DFT results

Compound; Space group; System; Method; Remark; net magnetization [Bohr magnetons per atom]; experiment
MoSrF6; P312; -0.8% (11-20) biaxial strain; HSE06; -; 0.25; -
CrHf2N; R-3m; -; HSE03; -; 1.07; -
Al2Mn; P4/mmm; -; PBEsol; -; 0.40; -
FeNiPt8; P2/m; -; optB86b-vdW; -; 0.51; -
Co4Fe; I4/m; -; PBEsol; -; 1.78; Fe0.2Co0.8 (alloy): saturation moment per atom = 1.95 μB
Heusler Co2TiGe; -; +1% (110) biaxial strain; mTASK; doubtful; 0.50; unstrained Co2TiGe (L2_1, Fm-3m): saturation moment per atom = 0.485 μB
CrRb2Br4; I4/mmm; -; r2SCAN; -; 0.57; -
Al2NiCo; P4/mmm; -; OFR2; -; 0.23; -
TaVO4; I4_1md; -; WC; -; 0.33; -
FePdPt2; P4/mmm; -1.5% uniaxial strain along [110]; LDA; -; 1.04; -
Mn3Cu; Pm-3m; -; PBEsol; -; 0.33; -
AlFeBiLaO6; R3; -; PBEsol; not the ground state; 0.50; -
Rh5Ni; P-6m2; -; vdW-DF-cx; doubtful; 0.11; -
Pd3Cu3V2; C222; -; mBEEF; not the ground state; 0.55; -
YMn2Ga2C; P4/mmm; -; OFR2; -; 0.83; -
Hg3Mn5S8; P3m1; -; EV93; not the ground state; 1.56; -
CuRu2Co; P4/mmm; -; v2-sregTM; -; 0.27; -
ZnCoSr2O2Se2; P3m1; ε = -1.5% along [11-20], all other strain components zero; BLYP; not the ground state; 0.38; -
IrMn; Pmma; -; HSE06; doubtful: it relaxed to a cell whose proportions differ from the given one's by over 8%; 0.00; -
Co4LuY3C4; I-42m; -; BEEF-vdW; -; 0.16; -
ZnMn3S2Te2; R3m; -; LDA; not the ground state; 1.86; -
Co3Mo; Pmmn; -; PBEsol+SOC; -; 0.30; -
V2MnS4; P-1; -; HSE06; not the ground state; 0.00; -
L12 Pt3V; -; -; BEEF-vdW; -; 0.31; saturation moment per atom = 0.0253 μB (Cu3Au type, atomically ordered)